Simulation summary

ordered ZnZr0.5Ti0.5O3 (space group C2/m), -2% biaxial strain in the (001) plane by PET-OMat-S (machine-learned potential) -> energy difference ΔE with respect to the unstrained lattice 7.049 meV per atom, ⟨σ_∥⟩ (tension positive) -4.409 GPa
InGa3Se2S2 (space group P3m1), +3% uniaxial strain along [1-100], other dimensions held by LDA -> energy difference ΔE with respect to the unstrained lattice 6.159 meV per atom, uniaxial stress (+ tensile, − compressive) 2.772 GPa
B1 MgSe, -0.75% uniaxial strain along [110] by PBE -> energy difference ΔE with respect to the unstrained lattice 0.381 meV per atom, uniaxial stress (+ tensile, − compressive) -0.781 GPa
ordered AgCl0.6I0.4 (space group Immm), +3% biaxial strain in the (001) plane by PET-OMat-S (machine-learned potential) -> energy difference ΔE with respect to the unstrained lattice 5.391 meV per atom, ⟨σ_∥⟩ (tension positive) 1.188 GPa